Computed values

compound; symmetry; method; bulk modulus [GPa]
Pt3Ho; Pm-3m; r2SCAN; 194
Mg2Zn3SeS4; I-4m2; r2SCAN; 67
Zr2GeAsTe2; P-4m2; r²SCAN+D4; 44
D03 WTa3; Fm-3m; r2SCAN; 229
InCaSrN; Cmcm; r2SCAN; 43
Ru9CoMn3; P1; r2SCAN; 228
Ga9Sb8N; P1; r2SCAN; 55
La3PBr3; I4132; r2SCAN; 35
InSc3S6; C2/c; r2SCAN; 57
AlRh4Mg3; P4/mmm; r2SCAN; 145
Nd3B2N4; Immm; PBEsol; 160
Ni31Nb; I4/mmm; r2SCAN; 217
Pd7Ca; Fm-3m; r2SCAN; 146
InNaK2As2; Ibam; r²SCAN+rVV10; 25
V12SnSr3O32; Cm; r²SCAN+U; 52
Al2ScB6; P6/mmm; r2SCAN; 196